Computed values

a mean-field microkinetic model on r2SCAN+rVV10//rev-vdW-DF2 (worse than guessing on published processes) run on thermal ALD cycle CoH(PF₃)₄ → purge → AlI₃ → purge → H₂ → purge for CoAl on the Al/Co-terminated (110) surface of CoAl, doses: 10 Pa for 2 s then 100 Pa for 10 s then 100 Pa for 10 s, with 5 s purges (remark: this model missed its lab check; growth from the precursor alone may be false; the slab's lower magnetic state isn't used; no growth of CoAl; that may be false, as this functional puts deposition too far uphill) finished: net Al deposition per ALD cycle at 400 °C = 0.023 atoms/nm², net Co deposition per ALD cycle at 400 °C = 0.023 atoms/nm²
r2SCAN+rVV10 with HSE06 band edges run on Ge4SeS3 (P-1), Si on Se's site, an ordered alloy (remark: a further charge may be stable; a charge may not be stable) finished: highest stable charge q = 4 e
HSE06 on r2SCAN geometries run on amorphous In-Zn mixed oxide with a molar In-to-Zn ratio of 2:1, O atom (bonded to 3 In and 1 Zn at 1.93 to 2.30 Å), pristine, quenched model 8 (remark: such values missed their lab check; a learned potential made the glass) finished: C_Q (e²qQ/h) of ¹⁷O = -1.69 MHz
DFT-HSE06 run on N vacancy near the Si₃N₄/polar-GaN interfaces, interface 2 between GaN (N face, (0001̄)) and amorphous Si₃N₄, 3.7 Å into the Si₃N₄, 3 Si nearest neighbours (remark: one site in one model; shallow levels aren't counted; includes a wider rearrangement of the stack; the carrier is trapped on other atoms nearby) finished: stable charge state at the VBM of GaN = 3 e, thermodynamically stable charge state at EF = E_CBM in GaN = -1 e
DFT-r2SCAN run on tetragonal Ta₄N₅ (I4/m, No. 87), vanadium at an interstitial site finished: Bader charge on V = 1.45 e, V magnetic moment = 1.73 μ_B, trace of the relaxation volume tensor = 4.1 Å^3, nearest V–N separation = 2.16 Å
HSE06-D3//r2SCAN+rVV10 run on RuO4 adsorbed on Si(110), with one H on each top Si atom, coverage 0.80 per nm², reacted: split into RuO3H (with H from the surface, on Si) and O (on Si), 1 Ru-O bond opened (remark: not checked against measurements; other products may be lower) finished: adsorption energy with surface reaction, referenced to the gas-phase molecule (exothermic negative) = -6.64 eV
HSE06 (partly with r2SCAN force constants) + T-matrix run on rhombohedral indium gallium zinc oxide (R3m, No. 160), substitutional Ta on the Zn site (Ta_Zn), ordered structure, +3 charge state (remark: not checked against measurements; the defect's scattering is probably a little low; a charged defect's resonance can depend on the cell's size; the real, disordered material conducts heat much less well) finished: lowest frequency of resonant phonon scattering, identified from phase shifts, sharp or broad = 1.9 THz
transition-state theory on PBEsol with r2SCAN+rVV10's prefactor run on Ag adatom at a close-packed Au(100) step (remark: the same calculation in r2SCAN+rVV10 missed its lab check on barriers) finished: terrace diffusion hop rate per path at 25 °C = 140 s⁻¹, terrace diffusion hop rate per path at 100 °C = 16000 s⁻¹, terrace diffusion hop rate per path at 250 °C = 3.7e+06 s⁻¹, terrace diffusion hop rate per path at 400 °C = 7.5e+07 s⁻¹
optB88-vdW//rev-vdW-DF2 run on CH2CH2OH adsorbed on Mo(110) precovered with 1.1 PhMe per nm², 1.75 nm² cell (remark: the same calculation in rev-vdW-DF2 missed its lab check on clean surfaces; the clean surface was searched harder than the layer; the clean surface's cell may differ in width) finished: ΔE_ads relative to the clean surface (positive = weaker adsorption) = 0.09 eV
r2SCAN+rVV10 run on a-Al₂O₃ surface, no adsorbates, ligand transfer O* + BBr3 → O-BBr2* + Br*, which hands Br to a top Al atom (originally bonded to 3 O), 1.11 nm² supercell (remark: not checked against measurements; one patch of a glass that a learned potential made) finished: adsorption energy of the reactant in the initial state, negative when bound = -2.32 eV, E(product) − E(separated reactants) = -3.04 eV
r2SCAN+rVV10 on rev-vdW-DF2 geometries run on clean Ir(111), ordered monolayer of the thiol C6H6S (R-SH → RS* + ½ H2, R = phenyl), 3.93 molecules/nm², 2 per cell (remark: not checked against measurements) finished: Φ_bare = 5.65 eV
r2SCAN with HSE06 band edges run on tetragonal barium titanate (P4mm, No. 99), Au at an interstitial site (Auᵢ), growth conditions chosen to minimise the dopant's formation energy, Au chemical potential 0 eV referenced to the element (remark: the perfect host is probably unstable at 0 K; a lower state may be missing; not checked against measurements) finished: charge-state +3 formation energy (EF at the VB maximum) = -0.18 eV, charge-state +2 formation energy (EF at the VB maximum) = 2.19 eV, charge-state +1 formation energy (EF at the VB maximum) = 4.48 eV
DFT-r2SCAN run on zinc-blende gallium arsenide (F4̄3m, No. 216), Li at an interstitial site paired with substitutional C on the As site (Liᵢ–C_As), ground-state structure at each charge state q finished: lowest principal elastic dipole moment at charge 0 (positive sign: defect expands the lattice) = -9.2 eV, intermediate principal elastic dipole component, charge 0 (sign convention: positive = expansive) = -8.3 eV, highest principal component of the elastic dipole tensor, P_max (charge state 0, positive for expansion of the host) = -8.3 eV
HSE06 on r2SCAN geometries run on a-In–Ga–Zn–O with cation ratio In:Ga:Zn = 1:4:1, O atom (bonded to 1 In and 2 Ga at 1.83 to 2.18 Å), pristine, quenched model 6 (remark: such values missed their lab check; a learned potential made the glass) finished: C_Q (e²qQ/h) of ¹⁷O = -4.93 MHz
HISS run on O_i in the interfacial region of SiO₂ on Si(110), 1.2 Å from interface 2 into the Si, q = 0: bonded to 2 Si, q = -2: bonded to 2 Si (remark: one site in one model; one charge is only metastable; its rebonding leaves an atom further out short of a bond; the same calculation in HSE06 missed its lab check) finished: Et − Ev (0/-2), Si = 2.84 eV
ωB97X-D3(BJ) run on gaseous MoH(EtCp)2I finished: dipole moment = 5.47 D